First-principles data

crystal, space group, method, result
Al3 As4 In3 Sb2, P3m1, HSE06 hybrid DFT, average volume per atom 27.8 Å³ per atom
intermetallic CdPtAgAu₅, Immm, r²SCAN+rVV10, average DOS within approximately ±0.4 eV of the Fermi level 0.308 states/eV per atom